DFT results

Crystal  Symmetry  System  Theory  Remark  Result
dried a-SiO₂ with strained, exposed Si atoms and 1.4 free OH groups per nm²  -  surface O atom (bonded to 2 Si, and to Al of the adsorbate; 3.0 Å below the adsorbate-free surface's top heavy atom) beside the adsorbed product of the step O-H* + AlMe3 → O-AlMe2* + CH4, adsorption density 0.69 nm⁻²  r²SCAN+rVV10  one small patch, and a learned potential made the glass; the surface is metastable, as it has a lower form; the product may have lower forms  shortest O–Si bond length 1.70 Å; maximum O–Si bond length 1.71 Å; O–Al(ads) bond length 2.19 Å
antipolar o-ZrO₂ (Pbca) doped with 3.12 cat.% La and with Cl on 1.56% of the anion sites  -  stress-free, Zr₃₁LaO₆₃Cl SQS supercell, one configuration  LDA  not checked against measurements  total energy relative to the ferroelectric orthorhombic phase (Pca21) -16.4 meV per formula unit
sinoite (Si₂N₂O)  -  Ni incorporated on the Si sublattice, total magnetization (μB): 5 for q = +1, 4 for q = 0  HSE06  the spin is unsure; such barriers missed their lab check, and real ones can be far lower  ΔEb for hole capture, q = 0 (classical, from potential energy curves along the configuration coordinate) 0.03 eV; Marcus barrier height for hole trapping at the defect with charge 0 0.03 eV
Ni₃Al  No. 221  randomly distributed O interstitials, 5.8 per 100 host sites, ferromagnetic initial configuration  r²SCAN on PBEsol geometries  any ferromagnetism of this host is weak, and may not be real; this functional tends to overestimate metals' moments  N(EF) 0.67 states/(eV atom)
gaseous AsMe2(OSiMe3)  -  name: dimethyl(trimethylsiloxy)arsine  PBE0-D3(BJ)//ωB97X-D3(BJ)  not checked against measurements; the ion is at best metastable  adiabatic EA (anion relaxes to weakly associated fragments) -0.29 eV; VDE (anion optimizes to a loose complex of fragments) 1.91 eV
gas-phase dissociative electron attachment e⁻ + YH(NEtMe)2 → Y(NEtMe)2⁻ + H  -  -  r²SCAN-D4//ωB97X-D3(BJ)  not checked against measurements  minimum energy thermochemically required for the reaction at 0 K 2.40 eV
TiC  No. 225  Bi incorporated on the Ti sublattice, rich limits from the elemental reference phases or the onset of spontaneous vacancy formation, neglecting secondary compound phases  RPBE on r²SCAN geometries  not checked against measurements  solution energy of Bi under Ti-rich conditions, relative to bulk Bi 8.08 eV; solution energy of Bi under C-rich conditions, relative to bulk Bi 7.58 eV
hydroxylated monoclinic HfO₂(1̄11) with 2.3×10¹⁴ terminal and 2.3×10¹⁴ bridging OH/cm²  -  etch step *Hf + *OH + HF(g) + HF(g) → *Hf-F + HF(g) + H2O(g) (HF turning OH into H2O, with a second HF as the proton's relay), 1.31 nm² surface cell  r²SCAN+rVV10  not checked against measurements; a better way to the gas may need less  energy to desorb both gaseous products 2.53 eV
the aqueous cleavage of the Si-O bond of SiF3-OSi(OH)3 (a cluster model of SiO2) by water  -  1 further explicit water, in pure water, associative path  ωB97M-V/C-PCM//B3LYP-D4  this method missed its lab check  ΔG(separated reactants → reactant complex) at 25 °C 10.3 kJ/mol; Gibbs free energy of the first transition state (Si-O bond formation) relative to the separated reactants at 25 °C 20.6 kJ/mol; free energy of intermediate 1 (adduct) at 25 °C with respect to the separated reactants 15.8 kJ/mol; relative free energy of the second transition structure (H transfer) at 25 °C, with the sum of the isolated reactants set to zero 33.6 kJ/mol; ΔG of the second intermediate vs. separated reactants (adduct, 25 °C) 36.0 kJ/mol; Gibbs energy ΔG at 25 °C of the third intermediate (an adduct) referenced to infinitely separated reactants 30.8 kJ/mol
a regular Si-N bond near the interface of nitrided SiO2 on the polar faces of 4H-SiC  -  0.3 Å into the amorphous SiO2 from interface 1, the Si face, (0001), of 4H-SiC against nitrided SiO2, total charge 0, reaction: among the atoms of Si-N + HCl, a step that breaks Si-C and Cl-H and forms Si-Cl, Si-C and N-H  r²SCAN + harmonic transition-state theory  one path at one site in one model; a more direct path may be much lower; more than one step, with one saddle converged; the reactants have a lower arrangement; only H's modes are counted; no tunnelling; not checked against measurements  deuterium kinetic isotope effect (kH/kD) on the forward rate constant at 125 °C 2.0; deuterium kinetic isotope effect (kH/kD) on the forward rate constant at 400 °C 1.7
zircon-type ZrSiO₄  -  Y incorporated on the Si sublattice  HSE06  this charge state isn't settled  Y–O nearest-neighbour bond length for charge +1 2.01 Å; magnitude of the Y displacement from its lattice site for defect charge +1 0.66 Å
hexagonal La₂O₃, clean (0001) surface  -  ordered monolayer of the sulfonic acid C6H6O3S (R-SO3H → RSO3* + H*, R = phenyl, H* on a surface anion), 4.99 molecules/nm², 2 per cell  r²SCAN+rVV10 on rev-vdW-DF2 geometries  not checked against measurements; includes a rearrangement of the surface  ΔE_rxn per molecule (vs uncoated surface + gas, negative if favourable) -2.73 eV
Cd-substituted wurtzite ZnO (25% cation-site substitution)  -  (0001) film, in-plane biaxial strain +3%, a single quasi-random Zn₃₆Cd₁₂O₄₈ configuration, best (lowest) unconstrained path found for reversing P in 48 f.u.  HSE06 on r²SCAN+rVV10 geometries  not checked against measurements  barrier height for polarization switching 43.8 meV per formula unit
amorphous In-Ga-Zn oxide (In:Ga:Zn = 3:1:1)  -  In atom (bonded to 5 O at 2.03 to 2.27 Å), defect-free, quenched sample 5  LAK on r²SCAN geometries  such values missed their lab check, which had only other elements; a learned potential made the glass  ¹¹⁵In NQCC (C_Q) -214 MHz
the gas-phase ligand exchange TiF4 + SiCl(CH3)3 → TiClF3 + SiF(CH3)3  -  -  PW6B95-D3(BJ)//ωB97X-D3(BJ)  not checked against measurements  ΔH‡(298 K) relative to separated reactants on the singlet surface 65.1 kJ/mol
clean Si(100)-p(2×2) with buckled dimers  -  O atom (in ClMoO2; bonded to Mo, and to Si of the surface; one of 2 alike) of reacted MoO2Cl2 (split into ClMoO2 (on Si) and Cl (on Si)), adsorption density 0.85 nm⁻²  r²SCAN ΔSCF on r²SCAN+rVV10 geometries  its lab check passed, but had no case like this; other products may be lower  O 1s core-level binding energy (CLBE, from the surface's pre-adsorption vacuum level, aligned to one measured peak) 535.70 eV
polar orthorhombic Hf₀.₅Zr₀.₅O₂ (space group 29) with a cation-site Sn fraction of 6.25%  -  (111) film, 0% biaxial strain, Hf₁₅Zr₁₅Sn₂O₆₄ SQS cell, homogeneous polarization switching via the tetragonal phase  PBEsol  not checked against measurements  barrier height for polarization switching 54.4 meV per formula unit; end-point energy difference of the switching path (final minus initial) at fixed dopant arrangement 1.0 meV per formula unit; c-axis spontaneous polarization, half the polarization change on switching 52.8 μC/cm²
H_O (one H on an O site) in amorphous In-Ga-Sn oxide with In:Ga:Sn = 4:1:1  -  q = +1, H–Ga = 1.71 Å, H–In = 1.96 Å, nearest O at 2.75 Å from H  r²SCAN  a learned potential made the glass; this method's wavenumbers just missed their lab check  highest-frequency H vibrational mode (harmonic) 1553 cm-1; Bader charge of H -0.50 e
BN  No. 216  Mn incorporated on the B sublattice  r²SCAN with HSE06 band edges  less sure for a partly filled d or f shell; the host's gap may be too narrow; this method missed its lab check  (2+/+) thermodynamic transition level above the valence band edge 0.88 eV; (2+/+) thermodynamic transition level below the conduction band edge 4.91 eV; (+/0) thermodynamic transition level above the valence band edge 2.29 eV; donor ionization energy (+/0) 3.50 eV; acceptor ionization energy (0/−) 3.30 eV; (0/−) thermodynamic transition level below the conduction band edge 2.49 eV
NbSi₂  No. 180  Be hopping between interstitial positions  r²SCAN  not checked against measurements  diffusion barrier along [100] 1.70 eV; migration barrier in all three dimensions 2.02 eV; formation energy of the highest transition state for Be migration, referenced to bulk Be 2.98 eV
non-crystalline In-Ga oxide of metal composition In:Ga = 3:1  -  Ga atom (bonded to 4 O; 2.95 Å from the defect) at an O vacancy (charge +2; the missing O was bonded to 3 In; nearest metals In at 2.4 Å, In at 2.6 Å, In at 2.8 Å, In at 2.8 Å and Ga at 2.9 Å)  LAK on r²SCAN geometries  such values missed their lab check; a learned potential made the glass  ⁷¹Ga quadrupole coupling constant (C_Q) 7.9 MHz
Si₃H₈ adsorbed on Si-terminated IrSi(011) (axes b < a < c) carrying 7.6 preadsorbed Si per nm²  -  surface cell area 1.57 nm²  r²SCAN+rVV10//rev-vdW-DF2  the same calculation in rev-vdW-DF2 missed its lab check on clean surfaces  E_ads (negative if bound) -0.60 eV
ordered In₀.₇₅Al₀.₂₅As  No. 215  Se incorporated on the As sublattice, atomically ordered alloy, growth limit most favourable to defect formation, selenium and arsenic chemical potentials of -1.12 and -0.42 eV, respectively, measured from the elements  r²SCAN+rVV10 with HSE06 band edges  not checked against measurements  defect formation energy at the valence band maximum (q = +1) -0.52 eV; defect formation energy at mid-gap 0.00 eV
bixbyite In2O3  Ia-3  Ir on In's site, on the In site with 6 O neighbours at a mean 2.18 Å, net spin 2 μB at charge +2 and 1 μB at charge +1  DD-r²SCAN  such values missed their lab check  photon energy of vertical emission on electron capture at charge +2, if radiative 1.08 eV; optical ionization energy (vertical) for electron detrapping from charge +1 2.70 eV